Simulation summary

Within mTASK, Cd2Pd2Sr2Ba (space group C2/c) is found to have a density of states within about 0.4 eV of the Fermi level of 0.426 states/eV per atom.